slab model of the monoclinic HfO2 (001) surface (P21/c, free-standing, 6 cation layers), adsorbate density 4 H2O/26 Å² on each face by one-shot HSE06 on r2SCAN+rVV10 orbitals and geometries (remark: not checked against measurements; some molecules are loosely bound and turn easily; sensitive to the arrangement of H; the k-mesh can miss a band edge) => ionisation energy (mean of both faces) 7.54 eV, electron affinity averaged over both surfaces 1.67 eV, calculated band gap (counting any surface states) 5.88 eV
slab model of the monoclinic ZrO2 (100) surface (P21/c, free-standing, 6 cation layers), under +3% biaxial strain, clean surfaces by HSE06 on r2SCAN+rVV10 geometries (remark: not checked against measurements; the k-mesh can miss a band edge) => ionisation energy (mean of both faces) 8.30 eV, electron affinity averaged over both surfaces 3.39 eV, calculated band gap (counting any surface states) 4.91 eV